First-principles data

When SnO2 (P42/mnm) is measured, the band gap is 3.6 eV (n-type). Within revPBE, SnO2 (space group P4_2/nmc) is found to have a calculated band gap of 1.02 eV.

Within PBE, cubic PbCsBr3 (space group Pm-3m) (+2% strain applied along the [110] axis) is found to have a calculated band gap of 1.69 eV.

Within PBE, a sheet of Mo2SSe3 (+2.25% biaxial strain in its plane) is found to have a calculated band gap of 1.35 eV.

Within LAK, Al2B4N3As3 (space group Amm2) is found to have a calculated band gap of 0.89 eV.